Calculated properties

B2GP-PLYP-D3(BJ)//ωB97X-D3(BJ) predicts that the gas-phase dissociative ionization e⁻ + MeCN → CN + CH3⁺ + 2 e⁻ (parent molecule: acetonitrile) (remark: this method's mean absolute error is over its lab check's limit) has a thermochemical threshold at 0 K of 15.16 eV.